{"formula": "magnesium oxide (MgO)", "case": "Al_Mg-N_O associate, charge +1, spin 1/2, about C2v symmetry, nucleus: Mg with 5 O at 2.05 to 2.13 Å and 1 N at 2.16 Å, 2.16 Å from the atom with the most spin, mean of 4 alike", "xc": "r2SCAN on HSE06 geometries", "remark": "the isotropic part lacks core polarization", "²⁵Mg isotropic hyperfine coupling constant [MHz]": -0.25, "b(²⁵Mg) = (A∥ − a)/2 [MHz]": -1.03}